DFT results

Crystal	Space group	Functional	Energy of formation [eV/atom]
CeCmO4	P4/mmm, No. 123	r2SCAN	-3.36
BaSiI	I-42m	r2SCAN	-1.23